Simulation summary

## CdI2, sheet
HSE results
electron affinity: 3.61 eV

## SnSSe, isolated sheet
HSE results
remark: doubtful
electron affinity: 5.47 eV

## TiPt$_2$S$_2$Se$_4$, isolated sheet, uniaxial strain ε$_{xx}$ = -2%, x ∥ shortest lattice vector
GGA-PBEsol results
remark: doubtful
electron affinity: 4.91 eV

## AlSe, sheet, on the lattice of GaSe
GGA-PBEsol results
electron affinity: 3.94 eV